Computed values

SiGe (space group Fmmm) by HSEsol → calculated band gap 0.44 eV [experimental value: Si0.5Ge0.5 (alloy, amorphous): optical gap 1.43 eV (film, hydrogenated a-Si,Ge:H, about 50 at.% Ge, magnetron sputtered, Tauc plot)]
orthorhombic UReB4(010) surface (space group Cmmm), slab thickness = 4.6 Å by LDA+SOC → calculated band gap 0.00 eV